Within r²SCAN+rVV10, Pb2Te3 [C2/c] is found to have a shear elastic modulus of 13.8 GPa, a modulus of elasticity of 36.1 GPa, a Poisson's ratio of 0.31, a density of 7.78 g/cm³, a hydrostatic bulk modulus of 30.2 GPa and a universal elastic anisotropy index of 2.1.
La2AgAu [Pmc21] was studied in DFT-r2SCAN, where its shear elastic modulus equals 16.8 GPa, its modulus of elasticity equals 46.3 GPa, its Poisson's ratio equals 0.38, its density equals 8.61 g/cm³, its hydrostatic bulk modulus equals 61.7 GPa and its universal elastic anisotropy index equals 0.41.
ZnIr2Cr [P4/mmm] was studied in DFT-r2SCAN, where its shear elastic modulus equals 110 GPa, its modulus of elasticity equals 286 GPa, its Poisson's ratio equals 0.30, its density equals 15.3 g/cm³, its hydrostatic bulk modulus equals 233 GPa and its universal elastic anisotropy index equals 1.2.
Ga3Ir4Y2Ge [P-4m2] was studied in DFT-r2SCAN, where its shear elastic modulus equals 32.4 GPa, its modulus of elasticity equals 91.0 GPa, its Poisson's ratio equals 0.40, its density equals 11.4 g/cm³, its hydrostatic bulk modulus equals 159 GPa and its universal elastic anisotropy index equals 0.11.
Within DFT-r2SCAN, Ba3Pt7Au2 [R-3m] is found to have a shear elastic modulus of 44.4 GPa, a modulus of elasticity of 119 GPa, a Poisson's ratio of 0.34, a density of 14.4 g/cm³, a hydrostatic bulk modulus of 124 GPa and a universal elastic anisotropy index of 0.14.
Within r²SCAN+rVV10, HgRb2SiTe4 [I-42m] is found to have a shear elastic modulus of 11.0 GPa, a modulus of elasticity of 28.0 GPa, a Poisson's ratio of 0.28, a density of 5.46 g/cm³, a hydrostatic bulk modulus of 20.6 GPa and a universal elastic anisotropy index of 0.49.
Within DFT-r2SCAN, KBePO4 [Pna21] is found to have a shear elastic modulus of 39.5 GPa, a modulus of elasticity of 97.7 GPa, a Poisson's ratio of 0.24, a density of 2.72 g/cm³, a hydrostatic bulk modulus of 60.0 GPa and a universal elastic anisotropy index of 0.78.
TiMnLiF6 [P321] was studied in r²SCAN+U, where its shear elastic modulus equals 32.1 GPa, its modulus of elasticity equals 85.1 GPa, its Poisson's ratio equals 0.33, its density equals 3.58 g/cm³, its hydrostatic bulk modulus equals 81.4 GPa and its universal elastic anisotropy index equals 0.64. In the lab, it shows a density of 3.571 g/cm³ (trigonal, LiMnGaF6 type, X-ray density).